We ran r2SCAN+rVV10 on tetragonal RbPrSe$_{4}$ (space group P4/nbm) and found that its shear modulus is 21 GPa and its Young's modulus is 54 GPa.
We ran r2SCAN on half-Heusler LiAlSi and found that its depth of absorption at 30.4 nm by TDDFT is 486.6 nm, its depth of absorption at 58.4 nm by TDDFT is 144.6 nm, its reflectance at 30.4 nm by TDDFT is 0.08 % and its reflectance at 58.4 nm by TDDFT is 2.4 %.
We ran PBEsol on cubic Ti$_{3}$Cu(111) (space group Pm$\bar{3}$n) and found that its work function is 3.6 eV.
When orthorhombic CuScS$_{2}$ (space group Pnma) is calculated with r2SCANh, the static permittivity is 16.
When orthorhombic ZnGa$_{2}$As$_{2}$S (space group Imm2) (donors: 5, acceptors: 5, bias: 0.3) is calculated with Kwant, on bands from HSE06 with spin-orbit coupling, the tunnelling current at a reverse bias of 0.3 V is 3.7 log₁₀ of A/cm², the tunnelling resistance at zero bias is -3.6 log₁₀ of Ω cm² and the peak forward tunnelling current is 2.1 log₁₀ of A/cm².
When the (0001) surface of Ge2Te3 (space group P-31m) is calculated with r2SCAN+rVV10, the ionization potential is 5.6 eV.
We ran PBEsol on hexagonal Pt$_{2}$Ga$_{3}$ (space group P6$_{3}$/mmc) and found that its density is 11.74 g/cm³ and its states at Fermi level is 0.47 per eV per atom.
When monoclinic MgNiP$_{2}$O$_{7}$ (space group C2) is calculated with r2SCAN+U, the density is 3.60 g/cm³ and the energy above competing phases is 21 meV/atom.
We ran r2SCAN on hexagonal KMo$_{3}$Te$_{3}$ (space group P6$_{3}$/m) and found that its energy of formation is -0.6 eV per atom.
When rhombohedral Pt$_{5}$Al$_{2}$O$_{4}$(01$\bar{1}$8) (space group R$\bar{3}$m) is calculated with r2SCAN, the surface energy is 1.6 J/m².
When LaSiN2F (space group C2221) is calculated with r2SCANh, the net moment is 0.0 μB per atom.
We ran r2SCAN on cubic Sr$_{21}$La$_{6}$O$_{26}$(311) (space group Fm$\bar{3}$m) (remark: perhaps lowered by a distortion) and found that its surface energy is 0.8 J/m².